DFT results

Task: estimate the rVV10 result for a neutral Te interstitial in Ti2SbTe2 in R-3m (35-atom cell).
Answer: electronic DOS in a window of about ±0.4 eV centered on the Fermi energy 0.808 states/eV per atom

Q: What does r²SCAN give for C incorporated on the N sublattice (site 1 of 4) in TiNbW4N6 in Pmm2, No. 25 (1 in 12)?
A: The electronic DOS in a window of about ±0.4 eV centered on the Fermi energy is 0.370 states/eV per atom.